La5Bi3 (P63/mcm) by the RPA on formation and cohesion (on r2SCAN's orbitals) → ΔEf^RPA -0.97 eV per atom
MgNiIn (Fddd, No. 70), (133) surface, spin-restricted by r2SCAN → vacuum work function 4.05 eV
orthorhombic NiSe2, (010) surface by r2SCAN (remark: on (010), next to Ni) → DFT-r2SCAN reaction barrier for CH4 dissociation from the adsorbed molecular precursor 1.83 eV, r2SCAN activation energy for CH4 dissociation from the gas phase 1.746 eV, r2SCAN transition-state energy for CH4 dissociation 1.75 eV
Magnéli phase V5O9 by HSE06 (remark: the magnetic order is undecided) → net magnetic moment μ 0.50 μB per atom
YNi4In6 (I-42m, No. 121), (110) surface, spin-restricted by r2SCAN → surface energy γ 1.19 J/m2
α-Ti, (20-23) surface by r2SCAN+rVV10 → surface energy γ 2.36 J/m2; vs experiment: Ti (P63/mmc): mean surface energy = 1.7 J/m²
Ca4ZrTi3Ge4O20 (P-1, No. 2) by r2SCAN → atomic volume 12.3 Å^3/atom
Nd2CoGe2 (C2/m, No. 12) by r2SCAN (remark: 4f moments left out) → net magnetic moment μ 0.15 μB per atom
RaMo(PO4)2 (P-1, No. 2) by r2SCAN+U → bulk elastic modulus 64 GPa
Mg3ZnSe4 (P-43m, No. 215) by r2SCAN → clamped-ion permittivity ε∞ computed with the r2SCAN functional 4.70
BaLaO (P4/nmm, No. 129), spin-restricted by r2SCAN → enthalpy of formation -1.99 eV per atom
NaErS2 (I41/amd, No. 141) by r2SCAN+rVV10 → enthalpy of formation -2.13 eV per atom
scheelite-type ZrSiO4, V_O (q = 0) defect, O-rich by HSE06 → E_form 5.93 eV
La17Sc6SbO36 (P1, No. 1) by PBEsol → atomic volume 16.1 Å^3/atom
MgHgTe2 (R3m), (01-18) surface by r2SCAN → surface energy γ 0.26 J/m2
CuGeAsTe (Pmn21, No. 31) by r2SCAN+rVV10 → atomic volume 24.0 Å^3/atom